trigonal GeSb4STe6 (P-3m1), Ti_Sb (next to 6 Te), on 1 of 16 sublattice sites / r2SCAN+rVV10 (remark: doubtful: the run may have ended in a false, metastable or unconverged electronic or spin state) / substitution energy: -1.40 eV
CoTe (P4/nmm), Au substituting for Co, 1 in 16 / PET-OMat-S (machine-learned potential) (remark: doubtful: it includes the strain energy of another functional's geometry) / substitution energy: 0.88 eV
Li2MgCoF6 (R3), Pb substituting for Li (6-fold site), 1 in 8 / r2SCAN+rVV10 / substitution energy: 4.95 eV
trigonal TiV8Mo3 (P3m1), Pb_Mo (next to 3 Mo, 1 Ti and 12 V), on 1 of 9 sublattice sites / r2SCAN / substitution energy: 1.29 eV
stannite Cu2ZnSiTe4, Pb_Cu, on 1 of 8 sublattice sites / SOGGA11 (remark: doubtful: it includes the strain energy of another functional's geometry) / substitution energy: 1.79 eV
cubic Hf3N4 (I-43d), Ti substituting for Hf, 1 in 12 / SevenNet-l3i5 (machine-learned potential) / substitution energy: 1.03 eV
CaCu2As2 (P-3m1), Ge substituting for As, 1 in 18 / r2SCAN / substitution energy: 0.85 eV
triclinic Pb6SSeTe4 (P1), In_Pb (next to 2 S and 4 Te), on 1 of 18 sublattice sites / LDA (remark: doubtful: it includes the strain energy of another functional's geometry) / substitution energy: 0.28 eV